Computed values

Calculations on one He atom in non-crystalline Si4O5N2 (at rest in the deepest energy well of a single cell, centered 2.92 Å from the closest atom of the undisturbed matrix, with a closest contact of 2.93 Å between He and O) with r2SCAN+rVV10 (remark: a learned potential made the glass) yield a helium partial charge from Bader analysis of -0.01 e, a largest atomic displacement u_max (glass atoms only) of 0.01 Å and a strain energy E_strain of the host glass of 0.00 eV.